Calculated properties

Task: estimate the r²SCAN result for Ti5NbNi6 [Immm, orthorhombic].
Answer: bulk modulus K 176 GPa